Simulation summary

According to GGA-PBEsol, Au3Ag (space group R-3m) (remark: doubtful) has a DOS within ~0.4 eV of E_F of 0.353 states/eV per atom.
At the LDA level, a neutral iodine-site vacancy (VI) in TlI (thallium(I) iodide) (space group I4/mmm) (under +1% of biaxial strain in the (001) plane, 32-atom cell) shows a computed energy gap between occupied and unoccupied states of 0.000 eV.
According to GGA-PBEsol, the (110) surface of rock-salt BaTe (space group Fm-3m) (9.8 Å film) has a mean nearest-neighbour distance of 3.353 Å, a height difference between the highest and lowest nuclei in the film of 7.334 Å and a shortest interatomic distance d_min of 3.333 Å.
According to SevenNet-0 (machine-learned potential), Na4TaSb3O12 (space group P-1) has a volume per atom of 11.9 Å³/atom.
According to PBE0, lead incorporated on the indium sublattice (PbIn) (next to 1 As and 3 P) in CuPt-ordered InP0.5As0.5 (1 in 14) has a maximum local spin moment of 0.059 μB.
At the r²SCAN level, zircon thorium germanate shows an elastic modulus C44 of 55.35 GPa, a Poisson's ratio (Hill) of 0.350, a v_L (polycrystal) of 5.861 km/s, a transverse elastic wave velocity in the polycrystal of 2.815 km/s and a Debye temperature Θ_D from the average sound velocity of 387.4 K.
At the optB88-vdW level, Cd2AsPSe6 (space group R3) shows a CdPSe3–CdAsSe3 mixing energy (R-3 endmembers as reference) of 3.741 meV/atom.
According to GGA-PBEsol, LiZnPTeSe3 (space group P1) has a mass per unit volume of 4.329 g/cm3, a mean nearest-neighbour distance of 2.334 Å, a lattice constant a of 6.055 Å, a lattice constant b of 6.297 Å, a lattice parameter c of 6.326 Å and an average distance from Te to its 3 nearest neighbors of 2.614 Å.
According to HSE06@PBE, the wurtzite indium phosphide (10-10) surface (10.7 Å film) has an ionization potential (IP) of 5.49 eV. When InP (phase not stated) is measured, the ionisation energy is 5.69 eV (photothreshold).
According to GGA-PBE, the B1 scandium nitride (110) surface (6.4 Å film) has a mean nearest-neighbour distance of 2.082 Å, a height difference between the highest and lowest nuclei in the film of 4.539 Å and a shortest interatomic distance d_min of 2.079 Å.
At the WC level, a film, in (110) orientation, of CoSi2 (cobalt disilicide) (about 11 Å thick) shows a DOS within ~0.2 eV of E_F of 0.451 states/eV per atom.
At the GGA-PBEsol level, the ordered Si0.5Ge0.25Sn0.25 (11-20) surface (space group R3m) (4.1 Å film, hydrogen-capped) (remark: doubtful: it includes the strain energy of another functional's geometry) shows a surface formation energy with respect to the bulk and H2 molecules of 0.181 J m-2.
At the MACE-MPA-0 (machine-learned potential) level, the δ′-niobium nitride (10-10) surface (10.2 Å film) shows a surface energy per unit area of 1.73 J m-2.
At the GGA-PBEsol level, the HfSiC2 (11-20) surface (space group R3m) (4.9 Å film) shows an ionization potential (IP) of 3.76 eV.
At the GGA-PBE level, γ''-iron mononitride (remark: doubtful) shows a DOS within ~0.2 eV of E_F of 0.665 states/eV per atom and a mean Fermi speed of 3.588 10⁵ m/s.
According to AM05, Zn substituting for Ge in TaGe2 (space group P6222) (16.7% Zn) has a DOS within ~0.4 eV of E_F of 0.300 states/eV per atom.
At the GGA-PBE level, the WMo2AlN4 (010) surface (space group Cm) (6.2 Å film) shows a computed lowest direct band-gap energy E_dir of 0.189 eV.
According to r²SCAN, the Ru2PtNi (110) surface (space group Pmmm) (6.5 Å film) has a DOS within ~0.2 eV of E_F of 1.370 states/eV per atom.
According to GGA-PBE, ordered Sn0.25Ge0.75 (space group R3m) has a DOS within ~0.4 eV of E_F of 0.077 states/eV per atom.
At the PBE+D3(BJ) level, a two-dimensional structure of VSnS2Se2 (space group Pm) (1 layer) (remark: doubtful) shows a WF of 5.55 eV.
According to HSE, rutile titanium dioxide (under -1% of biaxial strain in the (001) plane) has a computed largest energy gap near the Fermi level of 3.415 eV and a computed energy gap between occupied and unoccupied states of 3.415 eV. In the lab, unstrained TiO2 (rutile, P42/mnm) shows a band gap of 3.0 eV.
According to SevenNet-l3i5 (machine-learned potential), ordered SnSi1.5Ge1.5C (space group R3m) (remark: doubtful: it relaxed to a cell whose proportions differ from the given one's by over 8%; without LO-TO splitting) has a top zone-centre optical mode of 823 cm-1.
According to vdW-DF-C09, the wurtzite magnesium oxide (11-20) surface (space group P6_3mc) (9.9 Å film) has an electron affinity (EA) of 2.28 eV. When MgO (Fm-3m) is measured, the electron affinity is 1.2 eV.
At the GGA-PBE level, the IrPtSi2 (100) surface (space group Pmn2_1) (7.1 Å film) (remark: doubtful: it includes the strain energy of another functional's geometry) shows a surface energy per unit area of 1.93 J m-2.